First-principles data

According to r2SCAN meta-GGA, dangling bond on a silicon atom with two Si and one O nearest neighbors, in the vicinity of the HfSiO4/Si(001) interface (0.6 Å into the Si from interface 2, the lower (001) face of Si against HfSiO4, total charge 0, reaction: Si• + H2S → Si-SH + H) (remark: one path at one site in one model; the bonds that change differ from those named; the released atom ends up bonded, not free; only H's modes are counted; not checked against measurements) has a vibrational zero-point term in the forward activation barrier for ¹H of -0.143 eV, a ZPE(TS) − ZPE(initial state), D isotope of -0.101 eV, a ZPVE correction to the reverse reaction barrier with H of -0.093 eV, a zero-point contribution to the barrier of the back reaction with deuterium of -0.066 eV, a zero-point vibrational energy (ZPVE) correction to the energy of reaction, with H of -0.049 eV and a zero-point vibrational energy (ZPVE) correction to the energy of reaction, deuterium case of -0.035 eV.
According to r2SCAN meta-GGA, near-interface V_O for SiO2 on the polar c-plane faces of 4H-SiC (5.2 Å into the amorphous SiO2 from interface 1, the Si face, (0001), of 4H-SiC against SiO2, total charge 0, reaction: Si-Si + a free H atom → Si• + H-Si, or a bridge of H) (remark: one path at one site in one model; the start is hardly a minimum; more than one step, with one saddle converged; only H's modes are counted; not checked against measurements) has a vibrational zero-point term in the forward activation barrier for ¹H of -0.001 eV, a ZPE(TS) − ZPE(initial state), D isotope of 0.000 eV, a ZPVE correction to the reverse reaction barrier with H of -0.203 eV, a zero-point contribution to the barrier of the back reaction with deuterium of -0.143 eV, a zero-point vibrational energy (ZPVE) correction to the energy of reaction, with H of 0.202 eV and a zero-point vibrational energy (ZPVE) correction to the energy of reaction, deuterium case of 0.143 eV.
At the r2SCAN meta-GGA level, an O vacancy near the interface of a SiO2 layer on the polar faces of GaN (3.0 Å into the amorphous SiO2 from interface 1, the Ga face, (0001), of GaN against SiO2, total charge 0, reaction: among the atoms of Si-Si + HF, a step that breaks Ga-F, Si-Si and O-H and forms Ga-H, Si-F and Si-F) (remark: one path at one site in one model; a more direct path may be much lower; more than one step, with one saddle converged; only H's modes are counted, with one too many at the saddle; not checked against measurements) shows a vibrational zero-point term in the forward activation barrier for ¹H of -0.106 eV, a ZPE(TS) − ZPE(initial state), D isotope of -0.075 eV, a ZPVE correction to the reverse reaction barrier with H of 0.001 eV, a zero-point contribution to the barrier of the back reaction with deuterium of 0.001 eV, a zero-point vibrational energy (ZPVE) correction to the energy of reaction, with H of -0.107 eV and a zero-point vibrational energy (ZPVE) correction to the energy of reaction, deuterium case of -0.076 eV.
According to r2SCAN meta-GGA, a Si dangling bond (backed by two Si and one Ge) near the interface of SiO2 on Si0.75Ge0.25(110) strained to Si (0.8 Å into the Si0.75Ge0.25 from interface 2, total charge +1, reaction: Si-H + H on an anion → bare Si + H2) (remark: one path at one site in one model; the H2 is bound to the site; the reactants have a lower arrangement; only H's modes are counted; the same calculation in HSE06 missed its lab check) has a vibrational zero-point term in the forward activation barrier for ¹H of -0.133 eV, a ZPE(TS) − ZPE(initial state), D isotope of -0.094 eV, a ZPVE correction to the reverse reaction barrier with H of -0.026 eV, a zero-point contribution to the barrier of the back reaction with deuterium of -0.018 eV, a zero-point vibrational energy (ZPVE) correction to the energy of reaction, with H of -0.107 eV and a zero-point vibrational energy (ZPVE) correction to the energy of reaction, deuterium case of -0.075 eV.
According to r2SCAN meta-GGA, an interfacial Si dangling bond with two Si and one Ge neighbours at SiO2 on Si0.5Ge0.5(001) coherently strained to Si (0.8 Å into the Si0.5Ge0.5 from interface 2, total charge +1, reaction: Si-H + H in a bond of the channel → bare Si + H2) (remark: one path at one site in one model; the reactants have a lower arrangement; only H's modes are counted; the same calculation in HSE06 missed its lab check) has a vibrational zero-point term in the forward activation barrier for ¹H of -0.070 eV, a ZPE(TS) − ZPE(initial state), D isotope of -0.050 eV, a ZPVE correction to the reverse reaction barrier with H of -0.029 eV, a zero-point contribution to the barrier of the back reaction with deuterium of -0.020 eV, a zero-point vibrational energy (ZPVE) correction to the energy of reaction, with H of -0.042 eV and a zero-point vibrational energy (ZPVE) correction to the energy of reaction, deuterium case of -0.029 eV.
According to r2SCAN meta-GGA, dangling bond on a germanium atom with two Ge and one O nearest neighbors, in the vicinity of the Al2O3/Ge(001) interface (0.3 Å into the Ge from interface 2, the lower (001) face of Ge against Al2O3, total charge 0, reaction: Ge-H → H in one of that atom's back bonds) (remark: one path at one site in one model; the products have a lower arrangement; only H's modes are counted; not checked against measurements) has a vibrational zero-point term in the forward activation barrier for ¹H of -0.065 eV, a ZPE(TS) − ZPE(initial state), D isotope of -0.046 eV, a ZPVE correction to the reverse reaction barrier with H of -0.019 eV, a zero-point contribution to the barrier of the back reaction with deuterium of -0.013 eV, a zero-point vibrational energy (ZPVE) correction to the energy of reaction, with H of -0.046 eV and a zero-point vibrational energy (ZPVE) correction to the energy of reaction, deuterium case of -0.032 eV.
According to r2SCAN meta-GGA, the •Si≡Si3 defect near the Al2O3/Si(001) interface (0.5 Å into the Si from interface 2, the lower (001) face of Si against Al2O3, total charge 0, reaction: Si• + NH3 → Si-NH2 + H) (remark: one path at one site in one model; the bonds that change differ from those named; the end is hardly a minimum; the products have a lower arrangement; only H's modes are counted; not checked against measurements) has a vibrational zero-point term in the forward activation barrier for ¹H of -0.237 eV, a ZPE(TS) − ZPE(initial state), D isotope of -0.168 eV, a ZPVE correction to the reverse reaction barrier with H of -0.039 eV, a zero-point contribution to the barrier of the back reaction with deuterium of -0.027 eV, a zero-point vibrational energy (ZPVE) correction to the energy of reaction, with H of -0.198 eV and a zero-point vibrational energy (ZPVE) correction to the energy of reaction, deuterium case of -0.140 eV.
At the r²SCAN+rVV10 level, a •O≡Hf3 center near the interface of a-HfO2 with single-layer MoS2 (1.8 Å into the amorphous HfO2 from interface 1, total charge 0, reaction: O-H → bare O + H on a nearby anion) (remark: one path at one site in one model; only H's modes are counted; not checked against measurements) shows a vibrational zero-point term in the forward activation barrier for ¹H of -0.140 eV, a ZPE(TS) − ZPE(initial state), D isotope of -0.099 eV, a ZPVE correction to the reverse reaction barrier with H of -0.131 eV, a zero-point contribution to the barrier of the back reaction with deuterium of -0.092 eV, a zero-point vibrational energy (ZPVE) correction to the energy of reaction, with H of -0.009 eV and a zero-point vibrational energy (ZPVE) correction to the energy of reaction, deuterium case of -0.007 eV.